First-principles data

We ran r2SCAN on As6 Ba1 O24 Zr4 (R-3) and found that its D_calc is 3.90 g cm⁻³, its decomposition energy (negative if stable) is -14 meV per atom and its atomization energy per atom is 5.48 eV per atom. When Ca3 Mg1 Se4 (P4/mmm) is calculated with r2SCAN, the D_calc is 3.85 g cm⁻³, the decomposition energy (negative if stable) is 37 meV per atom and the atomization energy per atom is 4.33 eV per atom.